First-principles data

Ruddlesden-Popper Ba2ZrO4, stress-free, space group I4/mmm by r2SCAN+rVV10 (remark: not checked against measurements; functionals give different space groups) → O contribution to the valence band maximum 0.93, Ba contribution to the valence band maximum 0.05, Zr-projected weight of the conduction band edge 0.90, Ba-projected weight of the conduction band edge 0.07
α-cristobalite SiO2(101) with 4.9 single silanols per nm², bis(ethylcyclopentadienyl)ruthenium adsorbed on a full inhibitor layer of (dimethylamino)trimethylsilane (bound by SiMe3(NMe2) + H* → SiC3H9* + C2H7N; 2.5 per nm²), 1.63 nm² cell by transition-state theory on HSE06-D3(BJ)//r2SCAN+rVV10 (remark: not checked against measurements; with estimated vibrations) → log10 of the molecular desorption rate constant in s⁻¹ at 150 °C 11.4, log10 of the molecular desorption rate constant in s⁻¹ at 250 °C 12.8
(001)-oriented SrTiO3/BaZrO3 perovskite superlattice, 1 and 1 cation planes in turn, stress-free, space group Pc, pseudocubic axes a ≤ b, single domain at 0 K and fixed strain by r2SCAN+rVV10 with PBEsol's Born charges and ε∞ (remark: this method missed its lab check; the cell is polar, so this may be a frozen ferroelectric's response; omits the quantum motion that keeps real SrTiO3 non-polar) → εr (E ⊥ layers, between ±1 MV/cm) 49.5, polarization induced by 1 MV/cm (normal to the layers, in the stiffer sense) 4.18 μC/cm², energy density stored at 1 MV/cm (normal to the layers, in the stiffer sense) 2.05 J/cm³, polarization induced by 1 MV/cm (normal to the layers, in the softer sense) 4.40 μC/cm², energy density stored at 1 MV/cm (normal to the layers, in the softer sense) 2.21 J/cm³
zinc-blende GaP in F-43m, Cd on Ga's site next to interstitial H, charge 0, C3v symmetry, local vibrational mode: the 2nd highest of 4, a bend or wag of H across its bond to P, 2-fold degenerate by RPBE at r2SCAN's lattice → harmonic vibrational frequency (64-site supercell, single k-point) 451 cm-1
N + Ga system (two neutral atoms in free space), lowest-lying state found, unrestricted orbitals by scalar-relativistic r2SCAN → ⟨S**2⟩ at r = 0.9 Å 0.00, ⟨S**2⟩ at r = 1 Å 0.00, ⟨S**2⟩ at r = 1.1 Å 0.00, ⟨S**2⟩ at r = 1.2 Å 0.00, ⟨S**2⟩ at r = 1.3 Å 0.00, ⟨S**2⟩ at r = 1.4 Å 0.07
gaseous V(O)H2⁻, anion of: dihydridooxovanadium by ωB97M-V//ωB97X-D3(BJ) → ground-state multiplicity 3
first transition state in the aqueous cleavage of the Si-O bond of Si(CH3)3-OSiH3 (a cluster model of a low-k organosilicate) by F⁻, 3 further explicit waters, etchant at 1 mol/L, associative path; at this point: Si-F forms by ωB97M-V/SMD//B3LYP-D4 → Wiberg bond order between the central Si and the leaving O 0.55, partial charge on the central Si from IAO population analysis 1.54 e, IAO charge on the leaving O -1.02 e, Wiberg bond order of the Si–F bond being formed 0.18
MoN in #62, Mo vacancy diffusion, self-diffusion, axes b < c < a, rich limits set by the pure elements or spontaneous vacancies, ignoring other compounds by PBEsol on r2SCAN geometries (remark: the same calculation in r2SCAN missed its lab check; the perfect host can distort, which makes this less sure; a lower path may be missing; diffusion in real samples may be far faster) → diffusion activation energy at the equilibrium vacancy concentration under Mo-rich conditions 4.14 eV, diffusion activation energy at the equilibrium vacancy concentration under N-rich conditions 3.07 eV
asymmetric (1 0 0)/(0 1 0) GB (θ = 90°) in NiSi with the MnP structure by r2SCAN → largest Voronoi-vertex distance to the nearest nucleus 2.12 Å
OsTiSi in #46, r2SCAN-relaxed structure, c < a < b by r2SCAN → ρ₀λ product along a (constant mean free path approximation) 21.7 ×10⁻¹⁶ Ω m², (ρ₀λ)_b, constant mean free path 61.6 ×10⁻¹⁶ Ω m², product of bulk resistivity and electron mean free path for current along c, with constant mean free path 57.5 ×10⁻¹⁶ Ω m², ρλ product (constant mean free path, from the direction-averaged conductivity) 37.7 ×10⁻¹⁶ Ω m²
gas-phase reaction ZnMePh → ZnMe + Ph by a collision-limit estimate on ωB97M-V//PBE0-D3(BJ) (remark: not checked against measurements) → upper-bound log10 k(p→∞) at 200 °C, with k in s⁻¹ -19.6, upper-bound log10 k(p→∞) at 300 °C, with k in s⁻¹ -12.9, upper-bound log10 k(p→∞) at 400 °C, with k in s⁻¹ -8.2
a-In–Ga–Zn–O with cation ratio In:Ga:Zn = 1:3:6, O atom (bonded to 1 In, 1 Ga and 1 Zn; 3.27 Å from the defect) at an O vacancy holding two H (charge +2; as one H on metal and a hydroxyl; the missing O was bonded to 1 In, 1 Ga and 1 Zn; nearest metals Ga at 2.1 Å, Zn at 2.5 Å, In at 2.7 Å, Zn at 3.3 Å and Ga at 3.5 Å) by HSE06 on r2SCAN geometries (remark: such values missed their lab check; a learned potential made the glass) → C_Q(¹⁷O) 5.29 MHz
the aqueous oxidation of the Ge-Ge bond of GeHF2-GeH3 (a cluster model of germanium) by peracetic acid, 3 further explicit waters, etchant at 1 mol/L, multistep oxidation by PBE0-D3(BJ)/SMD//B3LYP-D4 (remark: this method missed its lab check; ωB97M-V's barriers for Ge and SiGe are far above those from measured etch rates) → Gibbs energy of activation at 25 °C taken as the largest increase from the reactants or any preceding minimum 96.9 kJ/mol, log10 of the pseudo-first-order Eyring rate constant per bond in s⁻¹ at 25 °C and 1 mol/L etchant -4.2
zinc blende CdTe in #216, Zn incorporated on the Cd sublattice (ZnCd), uncharged by HSE06 (partly with r2SCAN force constants) + T-matrix and Boltzmann transport (remark: the same calculation in r2SCAN missed its lab check; a lower structure may have been missed; this charge state may not be the stable one) → defect concentration for a 10% reduction in lattice thermal conductivity at 300 K 1.4e+20 cm^-3
ClF3 adsorbed on bare β-Ga2O3(010), coverage 0.73 per nm², reacted: split into Cl (on O) and 3 × F (on Ga), 3 Cl-F bonds opened by rev-vdW-DF2//r2SCAN+rVV10 (remark: not checked against measurements; the surface is metastable, as it has a lower form; other products may be lower) → reactive adsorption energy E_ads vs. gas-phase adsorbate (more negative = stronger binding) -5.50 eV
single Cu adatom on a pseudomorphic Co bilayer on Cu(111) by r2SCAN+rVV10 (remark: this method missed its lab check on metal adatoms; the added element's arrangement is assumed) → adatom adsorption energy E_ads (gas-phase atom as zero, negative if bound) -3.364 eV
H-terminated Si0.5Ge0.5(100)-(2×1) (one H per dimer atom), C atom (in C4F6; bonded to 2 F and C, and to Si of the surface) of reacted hexafluorobutadiene (inserted into a surface Ge-Si bond), adsorbed at a surface density of 0.82 × 10¹⁴ per cm² by PBEsol ΔSCF on r2SCAN+rVV10 geometries (remark: not checked against measurements; one random arrangement of the alloy; other products may be lower) → C 1s binding energy minus that of C bonded to 2 F and C in gaseous C4F6 -2.43 eV
SiCl4 adsorbed on Si(111), with one Cl on each top Si atom, coverage 0.87 per nm², intact by CCSD(T)-corrected RPA+rSE//r2SCAN+rVV10 (remark: not checked against measurements) → energy of adsorption, negative when adsorption is favorable -0.31 eV
HNEt2 adsorbed on Ru(0001), with a full layer of H in fcc hollows, molecular adsorption, coverage 0.99 nm⁻² by rev-vdW-DF2 (remark: not checked against measurements) → energy of adsorption, negative when adsorption is favorable -0.54 eV
rutile GeO2 in P42/mnm, As migration by the interstitial mechanism, path: the lowest for long-range travel along one line, charge +3 by HSE06 (remark: a rival form or path lies close; not checked against measurements) → ΔVm (> 0 if the migration barrier rises under compression) 3.1 Å³, rate of change of the diffusion barrier with equibiaxial tensile strain in the (001) plane -296 meV/%, (∂Em/∂ε)_min over orientations, uniaxial stress along [100], tension positive -155 meV/%, upper limit over orientations of the slope of hopping barrier versus tensile strain, uniaxial loading along [100] -7 meV/%
1L-In2S3 (α-In2Se3 type), coherent single-domain switching under -1% biaxial strain, lattice vectors fixed by PBEsol (remark: not checked against measurements; rough) → barrier out of a deeper well on the path 77 meV per 5-atom cell
W (110), bare, (cyclopentadienyl)tris(dimethylamido)hafnium adsorbed on a full inhibitor layer of ethanethiol (bound by EtSH → C2H5S* + ½ H2; 6.1 per nm²), lateral cell area: 1.48 nm² by rev-vdW-DF2//r2SCAN+rVV10 (remark: not checked against measurements) → energy of molecular adsorption, with negative values meaning bound -0.32 eV
9R Li, r²SCAN geometry by HSE06 + Boltzmann transport with a constant mean free path (remark: not checked against measurements) → transverse orbital magnetoresistance ratio averaged over three axes for field times mean free path of 100 T nm 0.90 %, transverse orbital magnetoresistance ratio averaged over three axes for field times mean free path of 1000 T nm 14 %, longitudinal orbital MR ratio [ρ(B) − ρ(0)]/ρ(0) at Bℓ = 100 T nm, three-axis mean 0.058 %, longitudinal orbital MR ratio [ρ(B) − ρ(0)]/ρ(0) at Bℓ = 1000 T nm, three-axis mean 1.3 %
wurtzite GaN with La on 8.33% of the cation sites, (0001) film at +3% biaxial strain, one quasi-random Ga44La4N48 cell, single domain by r2SCAN (remark: not checked against measurements) → stiffness matrix element C11 257 GPa, stiffness matrix element C12 88 GPa, stiffness matrix element C13 87 GPa, stiffness matrix element C33 294 GPa, stiffness matrix element C44 86 GPa
(0001) surface of β-Si3N4 with NH2 and NH coverages of 6.0 and 6.0 nm⁻², In atom (in C2H6In; bonded to 2 C, and to 2 N of the surface) of the adsorbed product of the step N-H* + InMe3 → N-InMe2* + CH4, adsorbed at a surface density of 0.67 × 10¹⁴ per cm² by r2SCAN ΔSCF on r2SCAN+rVV10 geometries (remark: its lab check passed, but had no case like this; its calibration, in a metal, may not carry over; the product may have lower forms) → In 3d5/2 XPS peak position on a binding-energy scale zeroed at the adsorbate-free surface's vacuum level and calibrated with one measured line 447.74 eV
aqueous reaction Si(CH3)3(OSi(OH)3) + H3PO4 → Si(CH3)3(OP(O)(OH)2) + Si(OH)4, solutes in molecular (undissociated) form, 1 M in pure water, implicit solvation only by PBE0-D3(BJ)/SMD//B3LYP-D4 (remark: checked against only a few measurements) → Gibbs free energy change for the reaction at 25 °C -4.5 kJ/mol
MgAg2Cd in Fm-3m by r2SCAN (remark: not checked against measurements) → squared Drude plasma energy 76.5 eV²
zinc blende ZnSe in #216, defect pair of H at an interstitial site and H at an interstitial site (H(i)–H(i)), lowest-energy configuration for each charge state by HSE06 (remark: the pair may not be bound; not checked against measurements) → hydrostatic strain-induced shift in formation energy for charge state q = +2 at ΔV/V = -1.5%, with EF at the valence band maximum 198 meV, hydrostatic strain-induced shift in formation energy for charge state q = +2 at ΔV/V = +1.5%, with EF at the valence band maximum -196 meV, formation energy shift for q = +2 at EF = EV under -2% in-plane biaxial strain on (001), energetically preferred orientation 271 meV, formation energy shift for q = +2 at EF = EV under +2% in-plane biaxial strain on (001), energetically preferred orientation -68 meV, formation energy at -1% strain under [110] uniaxial stress relative to the unstrained crystal, charge state +2, energetically most favourable orientation, Fermi level at the valence band maximum 129 meV, formation energy at +1% strain under [110] uniaxial stress relative to the unstrained crystal, charge state +2, energetically most favourable orientation, Fermi level at the valence band maximum -35 meV
Co at the Mo(110)/TaN(0001) coincidence interface with Ta-terminated WC-type TaN, interfacial solute density of one atom per 1.05 nm², 15:14 surface cells in coincidence at 0.4°, TaN side strained by 1.4% and -0.7% by r2SCAN (remark: not checked against measurements; an idealized interface, with no sites tried inside the TaN; the host has moments that may be an artifact) → E_seg,FS (solute, bulk Mo substitutional site to TaN fracture surface, negative if bound) -0.73 eV
N on O's site in amorphous In-Ga-Zn oxide (In:Ga:Zn = 1:3:2), at an O site originally bonded to Ga at 1.87 Å, Ga at 1.87 Å, Ga at 1.88 Å by HSE06 (relaxed in HSE06) (remark: a learned potential made the glass; not checked against measurements, and a related check on crystals missed; one site in one model) → reaction energy ΔE for V_O (charge 0) + ½N2 → filled site (charge -1) with EF at the conduction band minimum (negative if favourable) -1.05 eV
a-Al2O3 with an OH site density of 7.2 sites/nm², reaction O-[C4H12NSi]* + Hf(NMe2)4 → O-Hf(NMe2)3* + [C4H12NSi]NMe2 (Hf(NMe2)4 = tetrakis(dimethylamido)hafnium) at a full inhibitor layer of bis(dimethylamino)dimethylsilane (bound by SiMe2(NMe2)2 + H* → SiC4H12N* + C2H7N; 1.8 per nm²), less one molecule per cell,, lateral cell area: 1.11 nm² by ωB97M-V//r2SCAN+rVV10 (remark: not checked against measurements; from a constrained structure, not a true saddle; one patch of a glass that a learned potential made; the slab has a lower form) → saddle-point energy relative to the isolated reactants -0.19 eV
bare (110)-oriented molybdenum surface, C atom (in C5MoO5; bonded to O and Mo; one of 2 alike) of the adsorbed product of the step Mo(CO)6 → Mo(CO)5* + CO*, adsorbed at a surface density of 0.89 × 10¹⁴ per cm² by r2SCAN ΔSCF on r2SCAN+rVV10 geometries (remark: its lab check passed, but had no case like this; the product may have lower forms) → C 1s core-level binding energy relative to EF (calibrated against one experimental peak) 285.77 eV